Calculations on the gas-phase ion-pair formation e⁻ + SeCl(OSiMe3) → Se(OSiMe3)⁺ + Cl⁻ + e⁻ with PBE0-D3(BJ)//ωB97X-D3(BJ) (remark: not checked against measurements) yield a thermochemical threshold E_th(0 K) of 7.12 eV.
Calculations on gaseous CF3COOH (name: trifluoroacetic acid) with binary-encounter-Bethe (BEB) theory on G0W0 levels//ωB97X-D3(BJ) (remark: not checked against measurements) yield an electron-impact ionisation rate coefficient for Maxwellian electrons at kT = 2 eV of 3.6e-17 m³/s, an electron-impact ionisation rate coefficient for Maxwellian electrons at kT = 3 eV of 5e-16 m³/s, an electron-impact ionisation rate coefficient for Maxwellian electrons at kT = 5 eV of 5.2e-15 m³/s and an electron-impact ionisation rate coefficient for Maxwellian electrons at kT = 10 eV of 4e-14 m³/s.
Calculations on the dissociation of adsorbed Rh(CH2CHCH2)(CO)2 into adsorbed Rh(CH2CHCH2)(CO) and CO on mixed Al/Rh-terminated RhAl(110) precovered with 15.8 aluminum atoms per nm² (supercell area of 1.01 nm²) with harmonic transition-state theory on RPBE//rev-vdW-DF2 (remark: the surface itself rearranges; may be too fast, as any rise to the separated fragments isn't counted) yield a decadic logarithm of the forward rate coefficient in s⁻¹ at 200 °C of 7.9, a decadic logarithm of the forward rate coefficient in s⁻¹ at 300 °C of 8.7, a decadic logarithm of the forward rate coefficient in s⁻¹ at 400 °C of 9.3 and a log10 of the fraction of gas-phase collisions with the surface that lead to reaction at 300 °C of -6.2.
With LDA on r2SCAN+rVV10 geometries, we obtain for the short-circuited W(110)/Pca2_1-Hf0.5Zr0.5O2(001)/W(110) heterostructure (abrupt single-domain model, ordered alloy of 8 cation layers, bcc W coherently strained to the film, cubic fluorite as the polarization reference, full Y substitution of the terminal cations and 1/2 O vacancies per terminal cation at the top interface, polarized upward) (remark: not checked against measurements) a change in conduction band offset at the top electrode relative to the stoichiometric interface of -0.90 eV.
Calculations on the band of the O-H stretch of hydrogen-bonded OH bonded to two Hf (3 modes per cell) at the reacting site before the step N-H* + HfCl4 → N-HfCl3* + HCl on aminated m-HfO2(001) carrying 3.8 μ2-NH2 and 3.8 μ2-OH per nm² (1.1 nm² surface cell) with GGA-PBEsol yield an average interatomic distance in the bonds that stretch of 1.020 Å.
Calculations on the reaction Co(tmeda)Cl2* → CoCl2* + tmeda* on Si-terminated CoSi2(111) precovered with 2.7 N(CH3)2 per nm² (1.49 nm² cell, tmeda: tetramethylethylenediamine) with r2SCAN+rVV10//rev-vdW-DF2 (remark: the same calculation in rev-vdW-DF2 missed its lab check on clean surfaces' barriers; the clean surface was searched harder than the layer; DFT didn't follow the whole path; it binds differently on the clean surface; further bonds break past the saddle) yield an E_TS(covered) − E_TS(clean), both relative to the gas phase of 1.20 eV.
Calculations on the reaction C=C + NH3 → C(NH2)-CH of one molecule with one C=C bond in hydrogenated amorphous carbon with 36 atomic percent hydrogen (simulated as C96H54) (lowest located in a site search for this bond type) with r2SCAN+rVV10 (remark: this method missed its lab check on reaction energies; the glass is a bond-switching model) yield a reaction energy relative to the gas-phase molecule and the pristine glass (negative = exothermic) of -1.06 eV.
With RPBE at r2SCAN's lattice, we obtain for Cd on Ga's site next to Si on Ga's site in wurtzite GaN in P63mc (charge 0, C1 symmetry) (remark: the defect has a further local mode, which wasn't calculated) an average distance between the defect Si atom and 4 neighboring N atoms of 1.772 Å.
Calculations on a Si-site vacancy neighboring Zr replacing Si (V_Si–Zr_Si) in α-quartz silicon(IV) oxide (most stable geometry for each charge state) with r²SCAN (remark: not checked against measurements) yield a (0/−) level relative to the valence band maximum of 1.59 eV.
Calculations on the reaction Ni(acac)2* + H* → Ni(acac)* + Hacac* on Ni/Si-terminated NiSi(010) (axes b < a < c) (Hacac: acetylacetone (enol), acac: acetylacetonate) with harmonic transition-state theory on rev-vdW-DF2 (remark: this method missed its lab check on barriers; the surface itself rearranges; a lower minimum lies just before the saddle; only an estimate, as no saddle converged) yield a log10 of the forward rate constant in s⁻¹ at 200 °C, per site at unit coverages of 1.3, a log10 of the forward rate constant in s⁻¹ at 300 °C, per site at unit coverages of 3.3 and a log10 of the forward rate constant in s⁻¹ at 400 °C, per site at unit coverages of 4.6.
With HSE06-D3(BJ)//r2SCAN+rVV10, we obtain for the etch step *TiCl + HF(g) → *TiCl-F + H (on 1 O) (HF splitting its H-F bond) on chlorine-terminated rutile TiO2 (110) facet with 2.6 bridging and 2.6 singly coordinated Cl per nm² (1.15 nm² supercell) (remark: not checked against measurements; includes the strain of a crowded layer; other bonds change too; sensitive to the slab's thickness; the product isn't quite the equation's) an E(product) − E(separated reactants) of -1.13 eV.
Calculations on the reaction Rh(acac)(cod)* → Rh(cod)* + acac* on Rh(111) precovered with 11.4 Al per nm² (1.57 nm² cell, acac: acetylacetonate, cod: 1,5-cyclooctadiene) with rev-vdW-DF2 (remark: this method missed its lab check on clean surfaces' barriers; the layer has a lower arrangement that the search missed; the search may have missed a lower arrangement of the layer; it binds differently on the clean surface; the clean surface's value is doubtful) yield an E_TS(covered) − E_TS(clean), both relative to the gas phase of -1.75 eV.
Calculations on an O atom (bonded to 2 Ga and 1 Zn; 1.71 Å from the defect) at interstitial H (charge +1; as a hydroxyl; nearest metals Zn at 2.3 Å, Ga at 2.6 Å, Ga at 2.6 Å, Zn at 2.6 Å and Zn at 2.7 Å) in a-Ga-Zn-O (cation ratio Ga:Zn = 1:1) with HSE06 on r2SCAN geometries (remark: such values missed their lab check; a learned potential made the glass) yield a ¹⁷O C_Q of 4.94 MHz.
With harmonic transition-state theory on rev-vdW-DF2, we obtain for MoO2I2* dissociation to MoOI2* + O* on O/Mo(321) with an initial coverage of 10.8 O atoms/nm² (supercell area of 1.11 nm²) (remark: this method missed its lab check on clean surfaces' barriers; the layer rearranges into a higher form than its reference, and a lower one may exist; it may split as it lands; the barrier may be far too high, as the path may not begin at the reactant's lowest pose; the saddle has no imaginary mode on a rigid slab; may be too fast, as any rise to the separated fragments isn't counted) a decadic logarithm of the forward rate coefficient in s⁻¹ at 200 °C of 1.7, a decadic logarithm of the forward rate coefficient in s⁻¹ at 300 °C of 3.8 and a decadic logarithm of the forward rate coefficient in s⁻¹ at 400 °C of 5.2.
Calculations on a Ga dangling bond (backed by three N) with added Cl (charge +2; 0.1 Å into the amorphous SiO2 from the interface at the Ga face (0001) of GaN; nearest its centre are Cl at 1.3 Å, Ga at 1.3 Å and N at 2.1 Å) in a stack of SiO2 on polar-face GaN with PBEsol on HSE06 geometries (remark: atoms' shifts narrowly missed their lab check; one small model of the interface; the passivant doesn't stay bonded at the defect; the defect has rebonded away from its first site) yield an initial-state Ga 2p core-electron binding energy shift (ΔCEBE) induced by the defect on one atom lying 3.8 Å from its centre, the higher in value of 2 classes at that radius of 0.99 eV, a defect-induced initial-state Ga 2p binding-energy shift for one atom 3.9 Å from the defect center (lower-valued of 2 site types at that distance) of 0.81 eV, an initial-state Ga 2p core-electron binding energy shift (ΔCEBE) induced by the defect on one atom lying 3.9 Å from its centre, the higher in value of 2 classes at that radius of 1.01 eV, an initial-state N 1s BE with the defect minus that without it, for one atom 4.1 Å from the defect center of 0.96 eV, an initial-state O 1s BE with the defect minus that without it, for one atom 4.2 Å from the defect center of 0.64 eV and an initial-state Ga 2p BE with the defect minus that without it, for one atom 4.3 Å from the defect center of 0.92 eV.
With r2SCAN+rVV10, we obtain for the etch step PF3(g) → F (on 2 Ga) + PF2 (on 1 Ga and 1 O), with the surface's Ga-O parted (PF3 breaking its P-F bond) on adsorbate-free β-Ga2O3(010) (cell area 1.37 nm²) (remark: the path starts from an adduct; the saddle covers only a later part of the step; the surface is metastable, as it has a lower form) a zero-point vibrational energy (ZPVE) correction to the barrier height from the adsorbed state of -0.01 eV.
Calculations on the aqueous cleavage of the Si-O bond of SiF-O at a bridgehead of the cage Si(OSiH2O)3SiH (a cluster model of SiO2) by HF with H3O⁺ (3 further explicit waters, etchant at 1 mol/L, its parts already together, associative path) with ωB97M-V/C-PCM//B3LYP-D4 (remark: this method missed its lab check; in ωB97M-V/SMD it lies below a neighboring minimum, so is no barrier from that side) yield a free energy of the hydrogen-transfer transition state TS2 with respect to the isolated reactants at 25 °C of 61.5 kJ mol⁻¹ and a G_rel of the 3rd TS (Si-O bond-breaking step, T = 25 °C, zero at isolated reactants) of 51.8 kJ mol⁻¹.
Calculations on Ti substituting for Ni at the coincidence interface of NiAl(110) with Ru(0001) (substituting on the most open Ni site, one solute atom per 0.93 nm², matched at 8:15 surface cells, rotated by 30°, Ru strained by -0.2% and -2.2%) with r²SCAN (remark: not checked against measurements; an idealized interface, with no sites tried inside the Ru) yield an impurity segregation energy with respect to a substitutional lattice site in bulk NiAl (negative if bound) of -1.91 eV.
With PBEsol on HSE06 geometries, we obtain for O replacing C neighboring Ge replacing Si (O_C–Ge_Si) in 4H-carborundum in P6_3mc, hexagonal (4H polytype, charge +1, spin 1/2, on the hexagonal site of C and the quasi-cubic site of Si, about Cs symmetry, nucleus: C with 3 Si at 1.86 to 1.87 Å and 1 Ge at 1.93 Å, 1.93 Å from the atom with the most spin) an isotropic ¹³C hyperfine coupling constant of 6.66 MHz, an anisotropic ¹³C HFC A_aniso (A∥ = A_iso + 2A_aniso) of 5.09 MHz and a Voronoi atomic spin population ρ of 0.056 electrons.
With r²SCAN, we obtain for a Ga atom (bonded to 5 O; 3.91 Å from the defect) at interstitial H (charge -1; as H on metal; nearest metals Ga at 1.6 Å, Ga at 2.1 Å, In at 2.9 Å, Ga at 3.0 Å and Ga at 3.0 Å) in a-In-Ga-O (cation ratio In:Ga = 1:5) (remark: not checked against measurements; a learned potential made the glass; usually not the lowest form at this charge; without the cell's charged background, about 0.2 eV higher per unit of positive charge; with the core hole its sign may differ) an initial-state gallium 1s core-electron binding energy minus its mean value in the film without defects of -0.26 eV and a change in the atom's initial-state Ga 1s binding energy on introducing the defect of -0.02 eV.
With rev-vdW-DF2//r2SCAN+rVV10, we obtain for the reaction O-SnCl3* + H2O → O-SnCl2(OH)* + HCl (co-reactant's ligand exchange; following O-H* + SnCl4 → O-SnCl3* + HCl; the grafted Sn is bonded to one O and one OH of the surface) on hydroxylated bixbyite In2O3(111), with 3.4 bridging OH per nm² (1.78 nm² cell) (remark: r2SCAN+rVV10 missed its lab check on barriers; no saddle was found; the barrier may be largely the molecule's release from another site) an E_a (relative to the adsorbed state) of 1.46 eV.
Measurements on W (Im-3m) find a mean surface energy of 2.9 J/m² (crystal-vapour). With RPBE on rescaled PBEsol geometries, we obtain for cubic wolfram(301) surface in Im-3m, cubic (miscut from (100), without reconstruction) (remark: not checked against measurements) an E_surf of 3.59 J/m^2.
With r²SCAN, we obtain for N on O's site with added H near the interface of amorphous HfO2 on amorphous In3GaZn2O8 (2.6 Å into the amorphous In3GaZn2O8 from interface 1) (remark: one site in one model; not checked against measurements) a binding energy (positive if bound) relative to interstitial H 6.3 Å into the amorphous In3GaZn2O8, Fermi level at the CBM of amorphous In3GaZn2O8 of 0.86 eV.
With RPBE//rev-vdW-DF2, we obtain for CH3CH(CH3)OH/Ir(111) with 1.9 EtCp nm⁻² preadsorbed (supercell area of 1.61 nm²) (remark: the same calculation in rev-vdW-DF2 missed its lab check on clean surfaces) a ΔE_ads (negative for stable adsorption) of 0.06 eV.
Calculations on the aqueous-phase deprotonation [Au(C2H3N3)(H2O)3]³⁺ → [Au(C2H3N3)(OH)(H2O)2]²⁺ + H⁺ (ligand, in any protonation state: 1,2,4-triazole) with ωB97M-V/SMD//B3LYP-D4 with 12 explicit outer waters (remark: this method missed its lab check; the method's mean absolute error on like measurements is 1.6 log units) yield an acid dissociation constant (pKa) at 25 °C of -2.7 and a standard Gibbs free energy of reaction at 25 °C of -15.3 kJ mol⁻¹.
Calculations on the amorphous phase of Rh65Ta35 (melt-quench model, fixed atomic positions) with PBEsol + Kubo-Greenwood (remark: the same calculation in r2SCAN missed its lab check on glasses; a learned potential made the glass) yield a residual resistivity of 166 μΩ·cm.
Calculations on Os on Zn's site in wurtzite ZnO in P63mc (charge +1, spin 3/2, about Cs symmetry, nucleus: O with 3 Zn at 2.00 to 2.03 Å and 1 Os at 2.09 Å, 2.09 Å from the atom with the most spin) with r2SCAN on HSE06 geometries (remark: the ground state is unsure) yield a ¹⁷O quadrupolar coupling constant C_Q of -2.82 MHz and a Voronoi atomic spin population ρ of 0.053 electrons.
With HSE06, we obtain for Si replacing Al neighboring Si replacing Al (Si_Al–Si_Al) in θ-aluminum(III) oxide (charge -1, spin 1/2, on the Al site with 4 O at a mean 1.77 Å and the Al site with 6 O at a mean 1.93 Å, about Cs symmetry, nucleus: Si with 3 O at 1.62 to 1.66 Å and 1 Si at 2.23 Å, part of the defect, 2.23 Å from the atom with the most spin) (remark: this charge is never the stable one; the isotropic part lacks core polarization) a ²⁹Si HFC A_xx (principal value of smallest magnitude) of -177 MHz, an intermediate-magnitude principal value of the ²⁹Si hyperfine tensor of -177 MHz and a largest-magnitude principal component of A(²⁹Si) of -201 MHz.
With PBE0-D3(BJ) on r2SCAN+rVV10 geometries, we obtain for the reaction Si-O + H2S → Si-SH + H-O of one molecule with one Si-O bond in Si2N2O glass (for one representative 1.64 Å Si–O bond, attacked Si coordinated by 1 O and 3 N, leaving O by 2 Si, Si–O–Si angle 133°) (remark: barely checked against measurements; a learned potential made the glass; probably about 0.2 eV too low, to judge by coupled cluster on molecules; the attacked bond doesn't fully break) an energy of the transition state with respect to the separated reactants (free molecule and glass) of 3.40 eV.
Calculations on GB diffusion of H in fcc Cu, Σ9 (221)[1-10] symmetric tilt boundary with r²SCAN (remark: this method missed its lab check) yield an energy of substitutional H relative to the lowest-energy H configuration there of 0.60 eV and a relative stability of the H interstitial (energy above the lowest-energy H state there) of 0.00 eV.
With DD-r2SCAN, we obtain for an As interstitial (As_i) in gallium monoarsenide (spin state with total moment 0 μB for defect charge +1 and 1 μB for defect charge 0, metastable form of the defect at charge 0) (remark: from an extrapolated curve; such values missed their lab check) a Franck–Condon energy E_FC in final charge state 0, from the ground-state geometry of initial charge state +1 of 0.59 eV.
Calculations on an ordered monolayer of the carboxylic acid C13H23F3O2 (R-COOH → RCOO* + ½ H2, R = 12,12,12-trifluorododecyl) on pristine (0001) facet of Co (coverage 3.17 molecules nm⁻², 1 per surface cell) with BEEF-vdW on rev-vdW-DF2 geometries (remark: this kind of calculation missed its lab check; such changes were mostly too negative) yield a work function shift relative to the uncoated surface of -0.44 eV.